Pt3Hf2 in #63 by PBEsol → density of states within about 0.2 eV of the Fermi level 0.464 states/eV per atom
CoAuAl in F-43m by PET-OMat-S (machine-learned potential) (remark: not the ground state) → volume 17 Å³ per atom
C10H8Br2F2N2Pt in #2, at 0.5 GPa by r2SCAN+rVV10 → mean electron effective mass 1.65 electron masses
MnNi15 in Pm-3m by vdW-DF2 → net magnetic moment 0.7 μB per atom